Simulation summary

- low-density a-InGaZnO<sub>4</sub> (ρ = 5.24 g/cm³), In atom (bonded to 5 O; 3.78 Å from the defect) at interstitial H (charge -1; as a hydroxyl; nearest metals Zn at 2.3 Å, Zn at 2.6 Å, In at 2.9 Å, In at 3.0 Å and In at 3.3 Å): DFT-r2SCAN (remark: such values missed their lab check, which had only other elements; a learned potential made the glass; metals trap two of the electrons, and in HSE06 such forms are almost never as stable as charge +1) ¹¹⁵In NQCC (C_Q) -346 MHz, asymmetry parameter η of the electric field gradient tensor 0.63